Simulation summary

SrB6 (Pm-3m), -2.25% uniaxial strain along [110], other dimensions held by DFT (r2SCAN) -> average nearest-neighbor distance 1.877 Å, minimum first-shell distance around B 1.678 Å, d_max from B to its first coordination shell 1.751 Å
Hf2Ta5 (#139), in the Ta5Nb2 lattice by DFT (r2SCAN) -> average nearest-neighbor distance 2.825 Å, average nearest-neighbor distance at the 8-coordinate Hf site 2.959 Å
CaTiAs2O8 (C2/m), on the lattice of CaTiP2O8 by hybrid DFT (HSE06) -> average nearest-neighbor distance 1.742 Å, average nearest-neighbor distance at the 4-coordinate As site 1.677 Å
As2SSe2 (#166), +2.4% [11-20] uniaxial strain, lateral dimensions fixed by HSE06+D3 -> average nearest-neighbor distance 2.603 Å, minimum first-shell distance around Se 2.580 Å, d_max from Se to its first coordination shell 2.602 Å